Calculated properties

formula	system	functional	pull-back force on Si at 116.45 fs [eV/Å]
(100)-oriented Si slab with a 2×1 reconstruction and every dimer atom singly terminated by Br	recoil ejection of Si from the surface, outward normal kick of 17.93 eV, Si site with 4 Si-Si bonds to the surface, 3.31 Å down from the uppermost atom, 1.18 nm² surface cell at 0 K, one trajectory	r2SCAN molecular dynamics	0.28